Sc4Mo4B5C in P1 / r²SCAN / B–neighbour distance averaged over the 2 closest atoms: 2.118 Å
CaFePN(100) surface in P4/nmm, 3.6 Å thick / MACE-MPA-0 (machine-learned potential) / surface energy γ: 1.51 J/m^2
LaScLu2S6 in Pmn21 / r²SCAN / Sc–neighbour distance averaged over the 6 closest atoms: 2.677 Å
K4Li3AgSe4 in I-42m / PBEsol (remark: doubtful) / hole effective mass (harmonic mean over directions): 0.667 m₀
ordered Sr0.5Ca0.5TaNO2 in Pm / PBEsol / direction-averaged optical dielectric constant: 6.643 / directionally averaged long-wavelength refractive index: 2.578
FeZnSn2O6 in R3, neutral V_Fe, 40-site supercell, all Δμ = 0 relative to the elemental phases / PBEsol / ΔEf: 0.09 eV
In2GaP2Sb in I-4m2, Pb_In, sublattice concentration 1/10 / LDA (remark: doubtful: it includes the strain energy of another functional's geometry) / energy of substitution: 1.28 eV
La4GaSb(100) surface in C2/c, 12.3 Å thick / HSE06 / DOS near EF (about ±0.2 eV): 0.870 states/eV per atom
ordered W0.8Mo0.2C in P-6m2, O_C (site 1 of 3), 2.86% O substitution / r²SCAN / lattice parameter a: 2.911 Å / lattice parameter c: 14.17 Å / average of the 6 shortest interatomic distances from the doping site: 2.233 Å / relative change in mean atomic volume: 0.018 %
IrSn2 in Fm-3m, Sb_Sn, sublattice concentration 1/16 / optB88-vdW (remark: doubtful: it includes the strain energy of another functional's geometry) / energy of substitution: 0.11 eV
Nb3MnSe6 in P6322, Sb_Nb (site 2 of 2), sublattice concentration 1/12 / PBEsol+DMFT / highest long-lived on-site d-electron moment in the paramagnetic (PM) phase: 4.087 Bohr magnetons / maximum equal-time d-shell moment: 4.174 Bohr magnetons
PtSnNb2S8, neutral Pt_Nb (site 2 of 2) in a sheet, 36-site supercell, all Δμ = 0 relative to the elemental phases / PET-MAD-S 1.6 (machine-learned potential) / ΔEf: 2.33 eV
Rb2MgClBr3 in Immm / r2SCAN+D3(BJ) (remark: doubtful) / hole effective mass (harmonic mean over directions): 2.036 m₀
TaIrO4 in C2/m / PBEsol / bulk modulus: 204 GPa
L12 Fe3Ga / r²SCAN / bulk modulus: 172 GPa
Ba2CuP2O8, (001) film, about 13 Å thick, with Se for the outermost O / HISS / calculated energy gap: 0.60 eV
ordered CdSe0.5Te0.5 in Pmn21 / SevenNet-0 (machine-learned potential) / formation energy: -0.55 eV atom⁻¹
BaMg2AgZn(100) surface in I4mm, 9.1 Å thick / r²SCAN / mean distance to the closest neighbouring atom: 2.886 Å / film thickness (nucleus to nucleus): 6.925 Å / separation of the closest pair of atoms: 2.624 Å
MgH4O2I2 in C2/m, Te_I, sublattice concentration 1/6 / BEEF-vdW / total spin magnetic moment of the cell: 1 Bohr magnetons / maximum local spin moment: 0.385 Bohr magnetons
BaIrIn4 in Pmma, Ga_In (next to 2 Ir), sublattice concentration 1/16 / PBEsol / DOS near EF (about ±0.4 eV): 0.365 states/eV per atom
Ga6NP5 in P3m1 / r2SCAN+D4 / calculated E_gap (HOMO-LUMO): 0.000 eV
HfSiO4 in I41/amd, neutral Si_Hf, 36-site supercell, all Δμ = 0 relative to the elemental phases / SevenNet-l3i5+D3(BJ) (machine-learned potential) / ΔEf: 6.99 eV
In4AlGa3S6Se2, sheet / PBEsol / E_vac − E_CBM: 4.16 eV
YbPd2Si, (010) surface slab, approximately 10 Å thick, with Au on the outermost Pd sites / GAM / work function: 4.20 eV